At the r2SCAN+rVV10 level, Mn<sub>2</sub>CdGe [I4mm] (remark: doubtful: the cells may be in different spin or electronic states, so their differences needn't come from the stated change) shows a density of states N(E) averaged over approximately E<sub>F</sub> ± 0.2 eV of 0.511 states/eV per atom and an average Fermi velocity of 2.453 10⁵ m/s.

At the HSE06 level, LuHfZr2 [Cmmm] shows a density of states N(E) averaged over approximately E<sub>F</sub> ± 0.2 eV of 1.123 states/eV per atom and an average Fermi velocity of 4.060 10⁵ m/s.